Simulation summary

| Crystal | Case | Functional | Remark | Result |
|---|---|---|---|---|
| SiO2 (amorphous, free surface OH: 1.4 nm⁻²) | etch step (*O)2SiF2 + H2O(g) → (*O)SiF2(OH) + *OH (H2O breaking the Si-O back bond; once the site has reacted with 1 HF), 1.45 nm² slab cell, reaction at the Si with starting bonds of 1.58 and 1.58 Å to F and 1.59 and 1.61 Å to O, of which the 1.61 Å one is cleaved | r2SCAN+rVV10 | one patch of a glass that a learned potential made; one site of one small amorphous model; the surface is metastable, as it has a lower form | Si-O distance at the transition state (a bond that the reaction forms) 1.75 Å; O-H distance at the transition state (a bond that the reaction forms) 1.23 Å; oxygen–hydrogen separation in the transition state for the bond that breaks 1.19 angstrom; silicon–oxygen separation in the transition state for the bond that breaks 1.89 angstrom; lower limit for the imaginary reaction-coordinate frequency of the activated complex 1068 cm^-1 |
| β-Si3N4(10-10) slab capped with 4.5 NH2/nm² and 4.5 NH/nm² | etch step (*N)2Si(OH)2 + H2O(g) → (*N)Si(OH)3 + *NH (H2O breaking the Si-N back bond; once the site has reacted with 1 H2O), computational cell spanning 1.32 nm² in the surface plane | r2SCAN+rVV10 | - | Si-O distance at the transition state (a bond that the reaction forms) 1.97 Å; N-H distance at the transition state (a bond that the reaction forms) 1.20 Å; oxygen–hydrogen separation in the transition state for the bond that breaks 1.33 angstrom; silicon–nitrogen separation in the transition state for the bond that breaks 1.96 angstrom; lower limit for the imaginary reaction-coordinate frequency of the activated complex 821 cm^-1 |